AgCdTeI (space group No. 160)
functional: DD-RSH-CAM with spin-orbit coupling
calculated band gap: 2.19 eV